Calculated properties

formula; space group; system; functional; result
A15 SiV3; -; -1% uniaxial strain along [110]; r2SCAN meta-GGA; lowest optical phonon at the zone centre (negative if imaginary) 93.18 cm⁻¹
Au4InNi; P4/mmm, No. 123; -; DFT-LDA; energy of formation 0.0 eV/atom
Ag2BeSnTe4; I-42m, No. 121; -; PET-OMAD-S (machine-learned potential); "shear modulus (Hill average) 14.87 GPa; Young's modulus (Hill average) 40.37 GPa; elastic constant C11 58.29 GPa; elastic constant C12 40.40 GPa; elastic constant C13 41.15 GPa; elastic constant C33 63.05 GPa"
Li4TiS4; I-42m; -; GGA-PBEsol; lowest optical phonon at the zone centre (negative if imaginary) 109.2 cm⁻¹
Ge2MoSi2Ti; F222, No. 22; -; PET-MAD-S 1.6 (machine-learned potential); highest zone-centre vibration of the computed cell 382.5 cm⁻¹
NbO4Sc; I41/amd, No. 141; on the lattice of ScVO4; HSE06 hybrid DFT; "mean distance to the nearest neighbour 1.837 Å; mean distance from the Nb site to its 4 nearest neighbours 1.795 Å"
BeInAlS4; I-4; -; r2SCAN meta-GGA; calculated band gap 2.8 eV
Al4Pt2Ru; R-3m, No. 166; -2% uniaxial strain along [0001]; HSE12s+SOC; volume 15 Å³/atom